Calculated properties

atomic Cl adsorbed on hydroxylated wurtzite ZnO(0001), with 5.6 bridging OH per nm², coverage 0.92 per nm² / r2SCAN+rVV10 (remark: the program warned about an electronic state; a self-trapped state could be lower; the gap nearly closes, so it's sensitive to the cell and method; the slab has an unscreened polarization field; a bond of the surface opens) / adsorption energy contribution from nonlocal vdW correlation -0.14 eV / ZPE change on adsorption 0.02 eV